Calculated properties

the fourth transition state in the aqueous cleavage of the Ti-O bond of TiF3-OSi(OH)3 (a cluster model of a silicate of Ti) by HF2⁻, 3 further explicit waters, etchant at 1 mol/L, a path on which the metal first binds the new group; at this point: Ti-O breaks / ωB97M-V/SMD//B3LYP-D4 / Wiberg bond index of the Ti–O bond to the leaving group 0.04 / IAO charge on the central Ti atom 1.70 e / IAO charge on the leaving O -0.90 e
fifth transition state in the aqueous cleavage of the Ti-O bond of TiF3-OSi(OH)3 (a cluster model of a silicate of Ti) by H2O2 (keeping its O-O bond), 3 further explicit waters, etchant at 1 mol/L, a path on which the metal first binds the new group; at this point: Ti-O breaks / ωB97M-V/SMD//B3LYP-D4 / Wiberg bond index of the Ti–O bond to the leaving group 0.08 / IAO charge on the central Ti atom 1.53 e / IAO charge on the leaving O -0.88 e
the transition state in the aqueous cleavage of the Ti-O bond of Ti(OSiH3)2(OH)-OSiH3 (a cluster model of a silicate of Ti) by OH⁻, 3 further explicit waters, etchant at 1 mol/L, hydrolysis; at this point: Ti-O breaks / ωB97M-V/SMD//B3LYP-D4 / Wiberg bond index of the Ti–O bond to the leaving group 0.06 / IAO charge on the central Ti atom 1.41 e / IAO charge on the leaving O -0.90 e